compound	system	method	remark	enthalpy at 298 K relative to the separated reactants [kJ/mol]
encounter complex of the gas-phase oxidative addition Rh(Me-amd)(CO) + HF -> RhH(Me-amd)F(CO)	singlet; Me-amd: N,N'-dimethylacetamidinate	PW6B95-D3(BJ)//ωB97X-D3(BJ)	not checked against measurements	-36.7
the reactant complex of the gas-phase ligand exchange ScCl3 + GeH4 → ScHCl2 + GeH3Cl	singlet	ωB97M-V//ωB97X-D3(BJ)	not checked against measurements	-40.1
Ti(CH3)I3···In(CH3)2I product complex formed by gas-phase ligand exchange between TiI4 and In(CH3)3	multiplicity = 1	ωB97M-V//ωB97X-D3(BJ)	not checked against measurements	-81.1
reactant complex of the gas-phase protolysis SiH(N(CH3)2)3 + HCl → SiCl(N(CH3)2)3 + H2	multiplicity = 1	PBE0-D3(BJ)//ωB97X-D3(BJ)	not checked against measurements	-42.9
encounter complex of the gas-phase oxidative addition Rh(Me-amd)(CO) + HI -> RhH(Me-amd)I(CO)	singlet; Me-amd: N,N'-dimethylacetamidinate	ωB97M-V//ωB97X-D3(BJ)	not checked against measurements	-84.6
intermediate complex in the ligand exchange RhF6 + SiH2I2 → RhF5I + SiH2FI in the gas phase	quartet, reactive bonds: old Rh-F and new Si-F only	PW6B95-D3(BJ)//ωB97X-D3(BJ)	not checked against measurements	-292.0
pre-reactive complex for the protonolysis reaction TaCl5 + CH3CH2OH → Ta(CH3CH2O)Cl4 + HCl in the gas phase	multiplicity = 1	ωB97M-V//ωB97X-D3(BJ)	not checked against measurements	-94.4
the reactant complex of the gas-phase insertion WBr5 + GeH2 → W(GeH2Br)Br4	doublet	PBE0-D3(BJ)//ωB97X-D3(BJ)	not checked against measurements; strong spin-orbit coupling is left out	-136.4